The (100) surface of YbNi2Ge2 (I4/mmm) (4.0 Å film) was studied in PBEsol, where its work function equals 4.15 eV. Within AM05, the (10-10) face of Mg2Ga (R32) (6.2 Å film) (remark: doubtful: it includes the strain energy of another functional's geometry) is found to have a surface energy of 0.84 J/m2. Zr5SnSb2 (C2/c) was studied in PBEsol, where its density of states within about 0.4 eV of the Fermi level equals 0.781 states/eV per atom. MgYNiCu (F-43m) was studied in HSE12s, where its density of states within about 0.4 eV of the Fermi level equals 0.559 states/eV per atom. The (110) surface of AuGa (Pnma) (7.8 Å film) was studied in PET-MAD-S 1.6 (machine-learned potential), where its surface energy equals 0.80 J/m2. LaYZnAl (F-43m) was studied in HSE06, where its density of states within about 0.4 eV of the Fermi level equals 0.564 states/eV per atom. Within HSE06, the (11-20) face of CsBiSTe (R3m) (13.0 Å film) is found to have a theoretical band gap of 2.34 eV. La3NiBi (R-3m) was studied in r2SCAN, where its theoretical band gap equals 0.00 eV. Within r²SCAN+SOC, a selenium substitutional on iridium (SeIr) in iridium(IV) oxide (Pa-3) (1 in 16) is found to have a density of states within about 0.4 eV of the Fermi level of 0.542 states/eV per atom. Within r2SCAN, the (010) surface of Sr2CeIrO6 (P21/c) (5.8 Å film) is found to have an electron affinity of 3.63 eV. Cu2Ge3O8 (C2/m) was studied in HSE06 (remark: not the ground state), where its energy of formation equals -1.35 eV/atom. Zr4Ru (P-1) was studied in r2SCAN, where its lattice constant a equals 3.312 Å, its lattice constant b equals 5.830 Å, its lattice constant c equals 5.831 Å, its density equals 7.473 g/cm³, its mean distance to the nearest neighbour equals 2.824 Å and its mean distance from Ru to its 8 nearest neighbours equals 2.824 Å. Within r²SCAN+SOC, the (0001) face of Rb2KAs (P63/mmc) (10.7 Å film) (remark: doubtful: it includes the strain energy of another functional's geometry) is found to have a surface energy of 0.18 J/m2. Within r2SCAN, a (101) film of Th2Ge (about 12 Å thick, with Sn for the outermost Ge) is found to have a work function of 3.37 eV. A (001) film of trinickel phosphide (about 10 Å thick, with Pt for the outermost Ni) was studied in HISS, where its theoretical band gap equals 0.00 eV. A neutral N interstitial in Sr3Cr2O8 (R-3m) (26-atom cell) was studied in r2SCAN, where its density of states within about 0.4 eV of the Fermi level equals 0.368 states/eV per atom, its spin polarisation near the Fermi level equals 99.99 % and its net spin moment of the cell equals 1 μB.